compound & space group & case & theory & γ$_{surf}$ [J/m2] \\
\hline
Nb$_{4}$Al(110) surface & No. 69 & - & r²SCAN & 2.3 \\
CaRhGe$_{3}$(100) surface & No. 223 & - & r²SCAN & 0.9 \\
WFeIr$_{2}$(221) surface & No. 63 & - & r²SCAN & 2.9 \\
KPtGa$_{2}$(0001) surface & No. 164 & - & r2SCAN+rVV10 & 0.2 \\
Sr$_{4}$La$_{5}$In$_{5}$Ta$_{2}$O$_{24}$(011) surface & No. 1 & - & r²SCAN & 1.1 \\
Hf9Ta7N24 & P-1 & (-311) surface & r²SCAN & 1.2 \\
MnHPO$_{3}$·H$_{2}$O(010) surface & No. 9 & - & r2SCAN+U+rVV10 & 0.1 \\
Li$_{8}$ThO$_{6}$(10-11) surface & No. 148 & - & r²SCAN & 0.8 \\